Calculated properties

We ran r²SCAN with half a core hole on an O atom (neighbours In at 2.12 Å (which has 6 O), In at 2.14 Å (5 O), In at 2.20 Å (6 O), Zn at 2.26 Å (5 O)) in amorphous InGaZnO_x (In/Ga/Zn molar ratio 4/2/3) (pristine, quenched model 4, 1 eV broadening, energies calibrated against the measured ZnO peak) (remark: such values missed their lab check; a learned potential made the glass) and found that its E_onset (O K-edge, σ = 0.25 Mb) is 531.34 eV, its O K-edge XAS centroid (528–548 eV) is 538.34 eV, its O K-edge XANES peak energy (peak 1 of 2) is 534.1 eV and its position of the 2nd of 2 oxygen K-edge absorption peaks is 538.7 eV.
When an O atom (neighbours Ga at 1.87 Å (which has 4 O), In at 2.08 Å (5 O), In at 2.48 Å (6 O)) in amorphous InGaZnO_x (In/Ga/Zn molar ratio 1/3/2) (pristine, quenched model 1, 1 eV broadening, energies calibrated against the measured ZnO peak) is calculated with LAK with a full core hole on r²SCAN geometries (remark: such values missed their lab check; a learned potential made the glass), the E_onset (O K-edge, σ = 0.25 Mb) is 531.23 eV, the O K-edge XAS centroid (528–548 eV) is 538.23 eV, the O K-edge XANES peak energy (peak 1 of 2) is 533.3 eV and the position of the 2nd of 2 oxygen K-edge absorption peaks is 540.1 eV.